According to rVV10, Cd8Te3Se5 (Cm) has an E_f of -0.40 eV per atom.
At the PBEsol level, FeCoPtNi (P2/m) shows an E_f of -0.07 eV per atom.
According to r2SCAN+SOC, Ba₂PdHg₃Ga₄ (#115) has an E_f of -0.51 eV per atom.
At the r2SCAN+D3(BJ) level, C28H14Cl2N4 (P-1) shows an E_f of 0.02 eV per atom.
At the r2SCAN+rVV10 level, Al₃B₃N₄Sb₂ (#156) shows an E_f of -0.35 eV per atom.
At the SevenNet-l3i5 (machine-learned potential) level, Ti₃VMo₄Pd₄ (#2) shows an E_f of -0.39 eV per atom.
At the LDA level, CdZnTe₂ (#156) shows an E_f of -0.25 eV per atom.
At the HSE06 level, Au₃Ag₇ (#12) shows an E_f of -0.05 eV per atom.
According to r2SCAN, KWOsO₆ (#149) has an E_f of -1.77 eV per atom.
According to PET-OMat-S (machine-learned potential), V₃Cr₃Ge₂ (#155) has an E_f of -0.27 eV per atom.
At the optB88-vdW level, Au₃CuIn₂ (#156) (remark: doubtful: it includes the strain energy of another functional's geometry) shows an E_f of 0.09 eV per atom.
According to SCAN+rVV10, LiIn₃Sb₂Te₂ (#115) has an E_f of -0.41 eV per atom.
According to PBEsol, In6AlAs2Bi5 (Cm) has an E_f of -0.01 eV per atom.
At the r2SCAN level, Zr₂SiC (#194) shows an E_f of -0.87 eV per atom.
At the HSE06 level, Si₃Se₄ (#12) (remark: doubtful: it includes the strain energy of another functional's geometry) shows an E_f of -0.03 eV per atom.
According to rMS-RPBEl, PdCu₄Ga (#216) (remark: doubtful: it includes the strain energy of another functional's geometry) has an E_f of -0.06 eV per atom.
According to HSE06, LiAs₃O₈ (#12) (remark: doubtful: it includes the strain energy of another functional's geometry) has an E_f of -1.30 eV per atom.
According to r2SCAN+rVV10, HfS2 (R-3m) (remark: doubtful: it includes the strain energy of another functional's geometry) has an E_f of -1.88 eV per atom.
At the PBEsol level, NbAs (#109) (remark: doubtful: it includes the strain energy of another functional's geometry) shows an E_f of -0.68 eV per atom.
According to BLYP, BaIrSn (#129) (remark: doubtful: it includes the strain energy of another functional's geometry) has an E_f of -0.41 eV per atom.
According to SCAN, ThSi2-type BaGe₂ (#141) (remark: doubtful: it includes the strain energy of another functional's geometry) has an E_f of -0.59 eV per atom.
According to SevenNet-l3i5 (machine-learned potential), PbCd2SnTe4 (Pmmm) has an E_f of -0.31 eV per atom.
At the PBEsol level, InCoGaF₆ (#5) shows an E_f of -2.07 eV per atom.
According to r2SCAN, Pb₄CGe₃ (#156) has an E_f of 0.56 eV per atom.